Calculated properties

Pca2_1 ZrO2 (111) slab in vacuum (6 cation layers), polar axis c, with 1 × (OH⁻ added on the positive face and H⁺ added on the negative face), doped with 1 Ti for Zr per 46 Å² cell, dopants in the outermost cation layer at the polarization's positive face | r2SCAN+rVV10 (remark: not checked against measurements) | mean effective co-ordination number of titanium 4.5 | mean Ti–ligand bond length 1.912 Å | average Bader charge on the titanium atoms 2.26 e | average bond vector change in regions remote from the dopants 0.00 Å